Computed values

When a Sb-for-Nb substitution (Sb_Nb) in Ba2ZrNbO6 (#225) (on 1 of 4 sublattice sites) is calculated with PBE, the lattice constant a is 8.444 Å, the doped-site bond distance d_avg, averaged over the 6 nearest neighbours is 2.222 Å and the volumetric strain based on volume per atom is 3.204 %.
We ran PBE0@PBE on the (010) GeSi2N4 surface (#11) (film thickness 4.4 Å) and found that its theoretical electronic band gap is 2.6 eV.
When the (0001) hexagonal Gd2O3 surface (#164) (film thickness 11.5 Å) is calculated with r2SCAN, the magnetic moment is 2.8 μ_B/atom.
We ran PBEsol on marcasite-type RuSb2 (#58) (biaxially strained by -2.4% in the (001) plane) and found that its theoretical energy of the lowest unoccupied state relative to the highest occupied state is 0.000 eV.
We ran PBE on the (100) TaWGe2Si2 surface (#12) (film thickness 4.1 Å) and found that its WF is 4.4 eV.
When a neutral Ti vacancy (V_Ti) in TiMoS4 (#187) (24-atom supercell) is calculated with GFN1-xTB (tight binding) (remark: doubtful: it relaxed to a cell whose proportions differ from the given one's by over 8%), the electronic density of states near the Fermi level (within about 0.4 eV) is 0.177 states/eV per atom.
We ran PBE on NbMo3C2N2 (#156) and found that its electronic density of states near the Fermi level (within about 0.4 eV) is 0.298 states/eV per atom.
We ran AM05 on a neutral Cd interstitial in zinc-blende CdSe (F-43m) (32-atom cell) (remark: doubtful) and found that its theoretical largest energy gap near the Fermi level is 0.533 eV. Experimentally, undoped CdSe (sphalerite, F-43m) has a band gap of 1.7 eV (300 K, direct).